Formula & Space group & Theory & Result & experiment \\
\hline
platinum bromide PtBr4 & I-43m & r²SCAN+rVV10 & density 6.18 g/cc; energy relative to competing phases 91 meV/atom; E_coh 2.64 eV/atom & PtBr4 (Pbca): cohesive energy = 2.43 eV per atom (heats of formation) \\
HfTiRu2 intermetallic & P4/mmm & r2SCAN & density 11.37 g/cc; energy relative to competing phases 30 meV/atom; E_coh 6.73 eV/atom; Fermi-level density of states 0.19 per eV per atom & - \\
lithium barium titanium nitride Li4Ba3Ti2N6 & C2/m & r²SCANh & volume 15 Å³ per atom & - \\
Er4InSb5 & R-3m & r2SCAN & density 8.01 g/cc; energy relative to competing phases 115 meV/atom; Fermi-level density of states 0.25 per eV per atom & - \\